DFT results

When Zn3GaCu2 [P-4m2] (on the lattice of Cu2GaAl3) is calculated with GAM, the calculated VBM–CBM gap is 0.00 eV.
When TiSiC2 [R3m] is calculated with HISS, the calculated VBM–CBM gap is 2.05 eV.
When Cd3BeTe4 [P-43m] is calculated with r2SCAN, the calculated VBM–CBM gap is 1.68 eV.
We ran HSE06 on TiVCN [R3m] (at 7.5 GPa) and found that its calculated VBM–CBM gap is 0.00 eV.
We ran PBEsol on AlGa2InP4 [P-42m] (on the lattice of InGa2AlAs4) and found that its calculated VBM–CBM gap is 0.82 eV.
In the lab, unstrained NbTe2 (phase not stated) shows a band gap of 0 eV (metallic, no gap). We ran HSE12 on 1T-NbTe2 [P-3m1] (+1.5% uniaxial strain along [11-20]) and found that its calculated VBM–CBM gap is 0.00 eV.
When BaSr3In4N4 [I4mm] is calculated with r2SCAN, the calculated VBM–CBM gap is 0.00 eV.
When Mg2AgGaSe4 [I-42m] is calculated with LDA, the calculated VBM–CBM gap is 1.23 eV.
We ran DD-r2SCANH on Zn2AgCuRb2Se4 [C2/m] (-2.4% uniaxial strain along [100], other dimensions held) and found that its calculated VBM–CBM gap is 3.32 eV.
We ran HSE06+D3(BJ) on W3MoS5Se3 [P3m1] and found that its calculated VBM–CBM gap is 0.94 eV.
We ran HSE06 on Ag2CuSr3As3 [R32] (-3% biaxial strain in the (10-10) plane, other dimensions held) and found that its calculated VBM–CBM gap is 0.00 eV.
When Ba2AsP7 [P1] is calculated with evGW0@r2SCAN, the calculated VBM–CBM gap is 1.25 eV.